Calculated properties

amorphous Si3N4, Co atom occupying a Si site (CoSi), avg. over sites | HSE06 (remark: this method missed its lab check in oxides; a learned potential made the glass) | vertical charge transition level above the VBM, charge -3 to -2: 2.98 eV | vertical defect level below Ec, charge state -3 to -2: 1.20 eV
amorphous InGaZnO4, Mo on In's site, mean over sites | HSE06 (remark: this method missed its lab check; a learned potential made the glass; only 2 of 6 sites gave a value) | vertical charge transition level above the VBM, charge +3 to +2: 2.38 eV | vertical defect level below Ec, charge state +3 to +2: 0.22 eV
amorphous WO3, Mn atom occupying a W site (MnW), avg. over sites | HSE06 (remark: this method missed its lab check; a learned potential made the glass; only 2 of 6 sites gave a value) | vertical charge transition level above the VBM, charge -3 to -4: 4.43 eV | vertical defect level below Ec, charge state -3 to -4: -0.75 eV
amorphous Al3NO3, antisite N on the O site (NO), avg. over sites | HSE06 (remark: this method missed its lab check in oxides; a learned potential made the glass; only 1 of 6 sites gave a value) | vertical charge transition level above the VBM, charge 0 to +1: -0.33 eV | vertical defect level below Ec, charge state 0 to +1: 5.09 eV